Computed values

Formula; Symmetry; Functional; Result
monoclinic Zr3Te2S2Cl4; P2; r2SCAN with spin-orbit coupling; "VBM spin splitting (r2SCAN) 19 meV; r2SCAN Rashba coefficient αR at the valence band maximum 0.14 eV Å; proportion of spin along one axis at the top of the valence band (r2SCAN meta-GGA) 100 %; r²SCAN-calculated overall uniaxial share of spin polarisation at the valence band edge 100 %; spin splitting at the bottom of the conduction band with the r2SCAN meta-GGA 7 meV"
cubic Cs-Rb-Rh compound CsRb2Rh; Fm-3m; r2SCAN with spin-orbit coupling; "VBM spin splitting (r2SCAN) 0.000 meV; r2SCAN Rashba coefficient αR at the valence band maximum 0.00 eV Å; spin splitting at the bottom of the conduction band with the r2SCAN meta-GGA 0.000 meV; r²SCAN conduction-band-edge Rashba constant 0.00 eV Å; valley splitting energy at the top of the valence band with the r2SCAN meta-GGA 0.000 meV"